First-principles data

According to r2SCAN+D3(BJ)-ATM, the (010) Cd2 Mg1 S1 Te2 surface (Cm, monoclinic) (11.0 Å film) has an ionization potential of 5.92 eV.
According to DFT (PBEsol), Ba1 O4 Pb1 V1 (Cmcm, orthorhombic) has a density of states within about 0.4 eV of the Fermi energy of 0.321 states/eV per atom, a spin polarization near the Fermi level of 77.36 % and a maximum local spin moment of 0.690 μ_B.
According to r2SCAN meta-GGA, Hf1 O2 S6 Ti1 Zr2 (C2, monoclinic) (remark: doubtful: the cell and its end members may not have kept one structure) has an energy of mixing ΔE_mix (reference states: HfZr₂TiO₈ and HfZr₂TiS₈, both in space group C222) of 210.3 meV atom⁻¹.
At the BEEF-vdW level, Mo1 S4 Zr1 (P-3m1, trigonal) shows a density of states within about 0.4 eV of the Fermi energy of 0.258 states/eV per atom.
According to DFT (PBEsol), a neutral native phosphorus interstitial in As1 In3 P1 Sb1 (P-4m2, tetragonal) (24-atom cell, from the pure elements) has a defect formation energy of 1.91 eV.
At the r2SCAN meta-GGA level, a tantalum dopant on a magnesium site in chalcopyrite magnesium silicon diphosphide (1 in 10) shows a total magnetic moment per cell of 1.042 μ_B and a maximum local spin moment of 0.571 μ_B.
At the DFT-LDA level, the (11-20) As1 Sc2 Se1 surface (R-3m, rhombohedral) (9.5 Å film) shows a vacuum work function of 3.71 eV.
According to DFT-LDA, a phosphorus dopant on a sulfur site (site 5 of 8) in Mg3 S8 Zn5 (P3m1, trigonal) (1 in 24) has a total magnetic moment per cell of 1 μ_B and a maximum local spin moment of 0.600 μ_B.
At the HISS level, a cobalt dopant on a copper site (site 1 of 2) in Cu3 O5 Sr2 (Cmmm, orthorhombic) (1 in 12) (remark: doubtful: the run may have ended in a false, metastable or unconverged electronic or spin state) shows a total magnetic moment per cell of 8 μ_B.
According to r2SCAN+rVV10, an iodine dopant on a tellurium site (site 1 of 7) in S1 Te7 W4 (P3m1, trigonal) (1 in 28) (remark: doubtful) has a ΔE_sub of 0.76 eV.
According to HSE06 hybrid DFT, the (100) Pd1 Si3 Sr1 surface (I4mm, tetragonal) (6.4 Å film) (remark: doubtful: it includes the strain energy of another functional's geometry) has a surface energy per unit area of 0.91 J m-2.
According to HSE06 hybrid DFT, the (001) Co8 Ga1 surface (I4/mmm, tetragonal) (3.5 Å film) (remark: doubtful: it includes the strain energy of another functional's geometry) has a surface energy per unit area of 1.75 J m-2.
According to rVV10, As1 Ni5 Te2 (I4/mmm, tetragonal) has a computed VBM–CBM gap of 0.00 eV.
At the AM05 level, In3 La3 Pt2 (P-62m, hexagonal) shows a density of states within about 0.2 eV of the Fermi energy of 0.722 states/eV per atom.
According to HSE06 hybrid DFT, the (010) Ba7 O1 Sb4 surface (C2/m, monoclinic) (8.5 Å film) has an average nearest-neighbor distance of 3.068 angstrom, a separation of the film's two opposite outermost atomic planes of 5.908 angstrom and a minimum distance between any two atoms of 2.369 angstrom.
According to HSE06 hybrid DFT, the (110) Ag2 Cu3 surface (P4/nmm, tetragonal) (8.1 Å film) has a computed VBM–CBM gap of 0.00 eV.
At the DFT (PBEsol) level, Mg1 Ni2 Si2 Y1 (P-3m1, trigonal) shows a wavenumber of the lowest-lying optical phonon at the Brillouin zone centre (negative if imaginary) of 100.1 cm⁻¹.
According to vdW-DF2, a neutral gallium antisite on the aluminum site in Al1 Ga1 Hf4 N2 (P-6m2, hexagonal) (32-atom cell, from the pure elements) (remark: doubtful: it includes the strain energy of another functional's geometry) has a defect formation energy of 0.21 eV.
At the HSEsol level, the (100) Ac1 Na1 Pb2 S4 surface (I4/mmm, tetragonal) (8.9 Å film) shows a computed VBM–CBM gap of 1.70 eV.
At the PET-OMat-S (machine-learned potential) level, Ge3 Si1 Ta2 (Amm2, orthorhombic) shows a Hill shear modulus of 98.81 GPa, a VRH Young's modulus of 242.2 GPa, a max. Γ phonon freq. (computed cell) of 278.0 cm⁻¹, an energy of mixing ΔE_mix (reference states: TaGe₂ and TaSi₂, both in space group I4/mmm) of 16.33 meV atom⁻¹, a Poisson's ratio from the Hill-averaged bulk and shear moduli of 0.226 and a vL (polycrystal) of 5.159 km s⁻¹.
At the PET-OMat-S (machine-learned potential) level, a neutral Sn-on-Ca antisite in CaCuSn (Pnma) (24-atom cell, from the pure elements) shows a defect formation energy of 1.81 eV.
According to r2SCAN meta-GGA, Ag4Ge2S4TeSe (Cm) has a formation energy from the elements of -0.25 eV atom⁻¹.
At the DFT (PBEsol) level, Cu2 Hf1 Ti3 (P4mm, tetragonal) (remark: without LO-TO splitting) shows a highest phonon wavenumber at q = 0 (without LO–TO splitting) of 294 cm⁻¹.
According to DFT (PBEsol), a manganese dopant on a bismuth site (site 1 of 2) in monoclinic barium bismuth oxide (C2/m, monoclinic) (1 in 6) has a lattice parameter a of 10.47 angstrom, a b of 6.022 angstrom, a c-axis lattice parameter of 6.052 angstrom, an average nearest-neighbor distance at the 6-coordinate dopant site of 1.960 angstrom and a relative change in volume per atom of -5.112 %.
At the DFT (PBEsol) level, Co4Pd5PtNi2 (P1) shows an average distance between Pt and its 12 nearest neighbours of 2.647 angstrom.
According to r2SCAN meta-GGA, the (110) Al5 Cu1 surface (Pmmm, orthorhombic) (11.2 Å film) has a surface energy per unit area of 0.87 J m-2.
According to r2SCAN meta-GGA, a cadmium dopant on a calcium site in Ca2 O5 W1 (C2, monoclinic) (1 in 8) has a lattice parameter a of 10.66 angstrom, a b of 4.175 angstrom, a c-axis lattice parameter of 6.506 angstrom, an average nearest-neighbor distance at the 5-coordinate dopant site of 2.282 angstrom and a relative change in volume per atom of -0.474 %.
According to HSE06+D3, a 2D sheet of S1 Se3 Sn2 (R-3m, rhombohedral) (1 layer) has an ionization potential of 6.68 eV.
At the r2SCAN+D3(BJ)-ATM level, a 2D sheet of Ta5 Te2 (I4/mmm, tetragonal) (1 layer) shows a cleavage energy Ecl of 0.46 J m-2.
At the DFT (PBEsol) level, the (10-10) As1 Fe3 surface (P6₃/mmc, hexagonal) (13.0 Å film) shows a density of states within about 0.2 eV of the Fermi energy of 0.873 states/eV per atom, a spin polarization near the Fermi level of -8.99 % and a maximum local spin moment of 2.514 μ_B.
At the r2SCAN meta-GGA level, K substituting for Ba (site 2 of 2) in Ba3ZrFe2O9 (P-3m1) (1 in 9) (remark: doubtful: the cells may differ in a second way, such as a distortion that only some of them made, so their differences needn't come from the stated change) shows a lattice parameter a of 5.704 angstrom, a c-axis lattice parameter of 6.994 angstrom, an average nearest-neighbor distance at the 12-coordinate dopant site of 2.889 angstrom and a relative change in volume per atom of 0.954 %.
At the r2SCAN+D3(BJ) level, Se2 Sn1 Zn1 (P6₃mc, hexagonal) shows a formation energy from the elements of -0.49 eV atom⁻¹.